First-principles data

At the DFT (r2SCAN) level, Y2AuPd3 (space group #99) (under uniaxial strain of +1% in the [100] direction) shows a strain energy per atom of 0.400 meV per atom and a uniaxial stress (tension positive) of 0.637 GPa. According to MACE-MPA-0 (machine-learned potential), HfZr2Co9 (space group #166) (biaxially strained by +2% in the (0001) plane, cell otherwise fixed) has a strain energy per atom of 13.05 meV per atom and an average in-plane normal stress (+ tensile, − compressive) of 7.437 GPa. According to MACE-MPA-0 (machine-learned potential), SrZrSe3 (space group #62) (under uniaxial strain of +0.5% in the [001] direction) has a strain energy per atom of 0.130 meV per atom and a uniaxial stress (tension positive) of 0.316 GPa. According to PET-OMat-S (machine-learned potential), Ga2Se3 (space group #169) (+0.5% equibiaxial strain in (10-10)) has a strain energy per atom of 0.272 meV per atom and an average in-plane normal stress (+ tensile, − compressive) of 0.325 GPa. According to PET-OMat-S (machine-learned potential), Be3Zn3S4Te2 (space group P3m1) (+0.75% biaxial strain in the (0001) plane) has a strain energy per atom of 0.977 meV per atom and an average in-plane normal stress (+ tensile, − compressive) of 1.023 GPa. According to PET-OMat-S (machine-learned potential), Ba2Nb5O9 (space group P4/mmm) (+2% biaxial strain in the (001) plane) has a strain energy per atom of 11.86 meV per atom and an average in-plane normal stress (+ tensile, − compressive) of 6.597 GPa. According to DFT (r2SCAN), Ti2CoNiSi2 (space group #160) (+2% equibiaxial strain in (0001)) has a strain energy per atom of 7.467 meV per atom and an average in-plane normal stress (+ tensile, − compressive) of 4.129 GPa. According to MACE-MPA-0 (machine-learned potential), TiFe4In (space group #216) (+2.4% equibiaxial strain in (111)) has a strain energy per atom of 12.93 meV per atom and an average in-plane normal stress (+ tensile, − compressive) of 6.169 GPa. According to SevenNet-l3i5 (machine-learned potential), beta-MgMoO4 (under uniaxial strain of +4.5% in the [100] direction) has a strain energy per atom of 8.041 meV per atom and a uniaxial stress (tension positive) of 4.121 GPa. At the DFT (PBEsol) level, Y3GaO6 (space group Cmc21) (+2.4% uniaxial strain along [100]) shows a strain energy per atom of 4.869 meV per atom and a uniaxial stress (tension positive) of 5.166 GPa. According to PET-OMAD-S (machine-learned potential), Be4Zn2Se5Te (space group #156) (biaxially strained by +1% in the (0001) plane, cell otherwise fixed) has a strain energy per atom of 1.955 meV per atom and an average in-plane normal stress (+ tensile, − compressive) of 1.566 GPa. At the DFT (r2SCAN) level, Hg3Zn3Se4Te2 (space group #8) (biaxially strained by +1.6% in the (100) plane, cell otherwise fixed) shows a strain energy per atom of 4.748 meV per atom and an average in-plane normal stress (+ tensile, − compressive) of 1.699 GPa.